a silicon dangling bond back-bonded to three oxygen atoms near the interface of SiO2 with Si0.75Ge0.25(110) coherently strained to Si (4.3 Å into the amorphous SiO2 from interface 2, total charge 0, reaction: Si• + NH3 → Si-NH2 + H) was studied in r2SCAN (remark: one path at one site in one model; the bonds that change differ from those named; an end point may not be fully relaxed; the products have a lower arrangement; not checked against measurements), where its relative energy of the final state (zero: separated neutral dangling bond and NH3 gas molecule) equals -0.16 eV.